DFT results

compound	space group	system	theory	result	experiment
LaCeNi2O6	R32	-	DFT (PBEsol)	ρ_calc 7.533 g/cm³; average nearest-neighbour interatomic distance 2.010 Å; cell length a 5.424 Å; c-axis length 12.78 Å; average distance d_avg from La to the 9 nearest atoms 2.583 Å; average distance d_avg from Ce to the 9 nearest atoms 2.531 Å	-
Ta3GaB3	Imm2	-	r2SCAN meta-GGA	ρ_calc 12.50 g/cm³; average nearest-neighbour interatomic distance 2.199 Å; cell length a 3.098 Å; length of lattice vector b 3.251 Å; c-axis length 17.01 Å; average distance d_avg from B to the 2 nearest atoms 1.983 Å	-
TaRuP	F-43m	-	r2SCAN meta-GGA	ρ_calc 10.55 g/cm³; average nearest-neighbour interatomic distance 2.520 Å; cell length a 5.820 Å; mean distance d_avg of the 4 nearest atoms from the P site 2.520 Å	-
AuGaSSe	I212121	-	r2SCAN meta-GGA	ρ_calc 6.894 g/cm³; average nearest-neighbour interatomic distance 2.369 Å; cell length a 5.577 Å; length of lattice vector b 5.900 Å; c-axis length 11.06 Å; mean distance d_avg of the 4 nearest atoms from the Au site 2.614 Å	-
MgZrIrCo	F-43m	+3% biaxial strain parallel to (110)	r2SCAN meta-GGA	ρ_calc 9.495 g/cm³; average nearest-neighbour interatomic distance 2.700 Å; distance from zirconium to the closest atom in its first coordination shell 2.697 Å; maximum first-shell bond length around zirconium 2.808 Å; out-of-plane strain normal to (110) -2.322 %	-
PtHg2Zn3	P4/mmm	-	r2SCAN meta-GGA	ρ_calc 12.81 g/cm³; average nearest-neighbour interatomic distance 2.788 Å; cell length a 3.009 Å; c-axis length 11.34 Å; mean distance d_avg of the 12 nearest atoms from the Hg site 2.975 Å	-
ordered Ba2Zn0.5Cd0.5	P2/m	-	r2SCAN meta-GGA	ρ_calc 4.423 g/cm³; average nearest-neighbour interatomic distance 3.564 Å; average distance d_avg from Zn to the 8 nearest atoms 3.565 Å; average distance d_avg from Cd to the 8 nearest atoms 3.565 Å	-
L12 TiPd3	-	-1% biaxial strain parallel to (001)	r2SCAN meta-GGA	ρ_calc 10.43 g/cm³; average nearest-neighbour interatomic distance 2.725 Å; distance from titanium to the closest atom in its first coordination shell 2.725 Å; maximum first-shell bond length around titanium 2.754 Å; out-of-plane strain normal to (001) 1.087 %	-
Y3N2	R-3m	-	r2SCAN meta-GGA	ρ_calc 5.285 g/cm³; average nearest-neighbour interatomic distance 2.398 Å; cell length a 3.488 Å; c-axis length 26.37 Å; average first-shell bond length around the Y site 2.432 Å	-
CrNi2Pd	P4/mmm	-	r2SCAN meta-GGA	ρ_calc 9.297 g/cm³; average nearest-neighbour interatomic distance 2.588 Å; cell length a 3.679 Å; c-axis length 3.640 Å; mean distance d_avg of the 12 nearest atoms from the Ni site 2.592 Å	-
BaCaSi	Pnma	-	r2SCAN meta-GGA	ρ_calc 3.438 g/cm³; average nearest-neighbour interatomic distance 3.193 Å; cell length a 8.568 Å; length of lattice vector b 5.076 Å; c-axis length 9.129 Å; mean distance d_avg of the 4 nearest atoms from the Ca site 3.111 Å	-
CuSnAsSe	R3m	-	r2SCAN meta-GGA	ρ_calc 5.731 g/cm³; average nearest-neighbour interatomic distance 2.446 Å; cell length a 4.105 Å; c-axis length 20.03 Å; mean distance d_avg of the 4 nearest atoms from the Sn site 2.625 Å	-
inverse Heusler Mn2NiGa	F-43m	-	r2SCAN meta-GGA	ρ_calc 7.258 g/cm³; average nearest-neighbour interatomic distance 2.606 Å; cell length a 6.019 Å; mean distance d_avg of the 8 nearest atoms from the Mn site 2.606 Å	a = 5.907 Å (cubic parent phase, Hg2CuTi type)
Zn2Ge2PAs3	C2	-	r2SCAN meta-GGA	ρ_calc 5.056 g/cm³; average nearest-neighbour interatomic distance 2.386 Å; cell length a 12.39 Å; length of lattice vector b 5.625 Å; c-axis length 5.605 Å; interaxial angle β in the conventional cell 116.6 °	-
LaScMo10	I4/mmm	-	r2SCAN meta-GGA	ρ_calc 9.300 g/cm³; average nearest-neighbour interatomic distance 2.755 Å; cell length a 4.497 Å; c-axis length 20.19 Å; average distance d_avg from Sc to the 14 nearest atoms 3.112 Å; average distance d_avg from La to the 14 nearest atoms 3.114 Å	-
CuAuIn4	P4/mmm	-	r2SCAN meta-GGA	ρ_calc 8.939 g/cm³; average nearest-neighbour interatomic distance 2.754 Å; average distance d_avg from Au to the 8 nearest atoms 2.846 Å; average distance d_avg from Cu to the 8 nearest atoms 2.736 Å	-